First-principles data

The vacancy–Ag complex (Va(O)–Ag(Zn)) in zinc monoxide (charge +2, spin 1/2, about Cs symmetry, nucleus: Zn with 4 O at 1.96 to 1.98 Å, 3.52 Å from the atom with the most spin) was studied in DFT-HSE06, where its C_Q(⁶⁷Zn) equals 3.44 MHz, its EFG asymmetry (V_xx − V_yy)/V_zz equals 0.14, its spin density integrated over the atom's Voronoi cell equals 0.005 electrons, its s-projected spin magnetization within the atom's PAW sphere equals -0.001 electrons, its p-orbital spin population in the atom's PAW sphere equals 0.001 electrons and its d-orbital spin population in the atom's PAW sphere equals 0.006 electrons.

Within r2SCAN on HSE06 geometries, Al on Zn's site next to Li on Zn's site in InGaZnO4 (P2/m) (Ga and Zn ordered in rows, charge +1, spin 1/2, about C1 symmetry, nucleus: Zn with 4 O at 1.96 to 2.04 Å, 2.04 Å from the atom with the most spin) is found to have a C_Q(⁶⁷Zn) of 12.7 MHz and a spin density integrated over the atom's Voronoi cell of 0.003 electrons.